| Compound | Space group | measured | Method | Remark | Formation energy per atom [eV atom⁻¹] |
|---|---|---|---|---|---|
| Ir2Fe3Cr3N2 | #69 | - | rev-vdW-DF2 | doubtful: it includes the strain energy of another functional's geometry | -0.18 |
| TiSiO4 | P2/c | - | r²SCAN+rVV10 | - | -3.12 |
| InCdLaSr | #216 | - | r²SCAN+SOC | - | -0.50 |
| PbCaSe2 | #123 | - | r2SCAN meta-GGA | - | -1.49 |
| MgPd3O6 | #65 | - | r2SCAN meta-GGA | - | -1.06 |
| Te4AsP3I4 | #156 | - | PET-OMat-S+D3(BJ) (machine-learned potential) | - | -0.15 |
| ZnCd2MgSe4 | #160 | - | r²SCAN+D3(BJ) | - | -0.92 |
| CuPdCa | #74 | - | r2SCAN meta-GGA | - | -0.49 |
| AlB2As2Sb | #44 | - | HSE06 hybrid DFT | doubtful: it includes the strain energy of another functional's geometry | 0.08 |
| Al2In2P3Sb | #8 | - | r²SCAN+SOC | doubtful: it includes the strain energy of another functional's geometry | -0.44 |
| Hg4Pb2STe5 | #156 | - | r2SCAN meta-GGA | - | -0.20 |
| SnMnBr6 | #148 | - | r2SCAN meta-GGA | - | -1.00 |
| ZnCdMgS3 | #44 | - | optPBE-vdW | - | -1.09 |
| Ti2LaSi2C | #123 | - | DFT-LDA | - | -0.82 |
| MgCN2 | R-3m | formation enthalpy = -252.3 kJ/mol | DFT-LDA | doubtful: it includes the strain energy of another functional's geometry | -0.81 |
| InCa3N | #221 | - | DFT-LDA | - | -0.84 |
| SrGeN2 | #122 | - | r2SCAN meta-GGA | - | -0.71 |
| Zr4CN3 | #65 | - | DFT (PBEsol) | - | -1.74 |
| CaLaNi2As2 | P-3m1 | - | MS2 | doubtful: it includes the strain energy of another functional's geometry | -0.93 |
| IrCu3 | Pm-3m | - | DFT (PBEsol) | - | 0.13 |
| GaZn2Ag4Mg | #123 | - | r²SCAN+SOC | - | -0.05 |
| GaRh6Hf | #123 | - | PET-OMat-S (machine-learned potential) | - | -0.50 |
| GaVTa | #74 | - | r2SCAN meta-GGA | - | -0.28 |
| RuHf2 | #139 | - | HSE06 hybrid DFT | doubtful: it includes the strain energy of another functional's geometry | -0.57 |